monoclinic Ba2 O8 Pd1 V2 [C2/m]; r2SCAN meta-GGA; net spin moment: 0.00 μB/atom
orthorhombic Fe6 Ge1 S2 Te6 [C222]; r²SCAN+DMFT at 600 K with a fixed double counting (remark: with mostly assumed scattering); DMFT-calculated S²/ρ in the PM phase at 600 K: 1.5 μW/(cm K²); electronic thermal conductivity κ_e in the paramagnetic state at 600 K from DMFT: 4.4 W/m-K
ZnAlAsSe [Pmm2]; r2SCAN meta-GGA; mean atomic volume: 22.8 Å^3/atom
monoclinic Al1 Ga1 Se3 [Cm]; HSE06 hybrid DFT; calculated bandgap: 2.00 eV
rhombohedral Al3 B11 O33 V8 [R32]; r2SCAN meta-GGA; calculated bandgap: 0.59 eV
orthorhombic boron trioxide [Aea2]; r2SCAN meta-GGA; formation energy per atom: -2.52 eV atom⁻¹; vs measured: B2O3 (α (hexagonal), P3121): formation enthalpy -1272.8 kJ/mol (single crystal)
rhombohedral C3 S5 Sc8 [R-3m]; r2SCAN meta-GGA; density: 3.64 g/cm³; formation energy ΔE_cp relative to the most competing phases: 9 meV per atom; cohesive energy E_c: 6.08 eV atom⁻¹; density of states at the Fermi level: 0.22 per eV per atom
orthorhombic Al1 Be1 O6 Sc1 Ti1 [Pna21]; G0W0 with the Bethe-Salpeter equation (from r²SCAN); calculated G0W0+BSE optical gap: 4.65 eV; lowest direct exciton energy (G0W0+BSE): 4.65 eV; calculated binding energy of the exciton associated with the optical gap: 1.37 eV
cubic O8 Sn1 Te3 [Ia-3], start: r²SCAN; GW (G0W0@r²SCAN); calculated bandgap: 5.49 eV
hexagonal Ca1 Pd5(11-20) surface [P6/mmm]; r2SCAN meta-GGA; work function: 4.39 eV
orthorhombic Ac1 Hg2 [Imma]; isotropic Eliashberg theory in r²SCAN; superconducting critical temperature T_c (isotropic Migdal–Eliashberg, r2SCAN): 3.6 K
trigonal nitrogen(III) fluoride [P-3]; rev-vdW-DF2; mean atomic volume: 15.3 Å^3/atom
cubic La1 Li1 Mg2 [F-43m]; linear response in r²SCAN; EPC constant λ calculated with r2SCAN: 0.17
monoclinic nickel niobate(100) surface [P21/c]; r²SCAN+U; surface energy: 1.12 J/m2
Tl2NiTiO6 [P21/c]; r²SCANh; calculated bandgap: 1.47 eV
rhombohedral Bi3 Te4 [R-3m]; the Boltzmann equation for a metal (r²SCAN, scaled by Ziman's formula, with PBEsol's spin-orbit correction); ρ_ph(77 K) from Ziman's formula (r2SCAN, with any SOC correction): 46.14 μΩ-cm
monoclinic Cd1 Cu4 O8 Zn1 [P2/c]; perturbation theory (r²SCAN); clamped-ion permittivity ε_∞ used for AMSET transport calculations: 10.2
RhGa3 [Cmcm], (110) surface; r2SCAN meta-GGA; work function: 4.41 eV
Hf2Ge3 [Pmmn]; r²SCAN+rVV10; bulk modulus: 130 GPa
Mg2PtGa [F-43m]; r2SCAN meta-GGA; mean atomic volume: 16.0 Å^3/atom
monoclinic Nb3 O16 Ti3 W2 [C2]; r2SCAN meta-GGA; polarization-dependent reflectance difference (633 nm): 9 points
ternary skutterudite Ge3Ir2Se3 [R-3]; r2SCAN meta-GGA; rigidity modulus: 77 GPa; Young's modulus of elasticity: 190 GPa
tetragonal Mg4 Y1 Zr4(001) surface [I4/mmm]; r2SCAN meta-GGA; surface energy: 0.90 J/m2
tetragonal Ga2 Na1 Zn9(112) surface [I41/amd]; r2SCAN meta-GGA; surface energy: 0.79 J/m2
orthorhombic B6 Sc3 Ta1(001) surface [Amm2]; r2SCAN meta-GGA; surface energy: 2.03 J/m2
hexagonal germanium monotelluride [P63mc]; r²SCAN+rVV10; formation energy per atom: -0.02 eV atom⁻¹; vs measured: GeTe (R3m): formation enthalpy -33.5 kJ/mol
orthorhombic Cs1 Cu1 S2 [Cmcm]; HSE06 hybrid DFT; calculated E_g^dir: 2.09 eV
GaSiS [R-3m], temperature: 300; Boltzmann equation in the hybrid HSE06+D3; average κ_L at 300 K (HSE06, BTE): 25.61 W/m-K; lattice contribution to the thermal conductivity at 300 K, minimized over direction (Boltzmann equation, HSE06 hybrid functional): 3.86 W/m-K; κ_ph anisotropy ratio (max/min, 300 K, HSE06-BTE): 9.45; average phonon linewidth as a percentage of frequency at 300 K from a BTE calculation at the HSE06 level: 0.40 %; proportion of lattice thermal conductivity due to interband phonon tunnelling at 300 K (Boltzmann transport, HSE06): 0.00 %
orthorhombic Ge2 O6 Pd1 [Pnnm]; HSE06 hybrid DFT; calculated bandgap: 2.54 eV
Si3(BO3)4 [I-43d]; HSE06 hybrid DFT; formation energy per atom: -2.68 eV atom⁻¹
tetragonal O4 Pt1 V1 [P-421m]; Boltzmann equation in r²SCAN+U (remark: without scattering by spins); lattice thermal conductivity anisotropy κ_max/κ_min at 300 K (r2SCAN+U, BTE): 1.35; lowest directional κ_L at 300 K (r2SCAN+U, phonon BTE): 24.64 W/m-K; average lattice thermal conductivity at 300 K (r2SCAN+U): 27.5 W/m-K
MnGe3O8 [Cmmm], temperature: 300; r2SCAN meta-GGA; four-phonon (4ph) share of scattering among the phonons responsible for heat transport at 300 K from the Peierls–Boltzmann equation in r2SCAN: 2.7 %; MFP below which phonons contribute 50% of κ_lat at 300 K (r²SCAN, BTE): 73.9 nm